Computed values

crystal & case & functional & remark & lower limit of log10 r_uptake(Co(0001)) − log10 r_uptake(SiO2) at 150 °C & lower limit of log10 r_uptake(Co(0001)) − log10 r_uptake(SiO2) at 250 °C & lower limit of log10 r_uptake(Co(0001)) − log10 r_uptake(SiO2) at 350 °C & upper limit of log10 of the uptake rate on Co(0001) over that on SiO2 at 150 °C & upper limit of log10 of the uptake rate on Co(0001) over that on SiO2 at 250 °C & upper limit of log10 of the uptake rate on Co(0001) over that on SiO2 at 350 °C \\
\hline
bare cobalt(0001) versus amorphous SiO2, OH coverage 4.1 nm⁻² & initial uptake of (1,3-cyclohexadiene)(p-cymene)ruthenium with no inhibitor, precursor at 10 Pa & transition-state theory on r²SCAN+rVV10 (no better than guessing on published processes) & this method missed its lab check on sticking probabilities; first steps on ideal surfaces, not a film's selectivity; one patch of a glass that a learned potential made; the limits are for a further step that takes 1 s or no time; the slab has a lower form; this approach missed its lab check on selectivity; uptake on SiO2 may be too low & 1.2 & 1.9 & 2.0 & 7.0 & 9.2 & 10.3 \\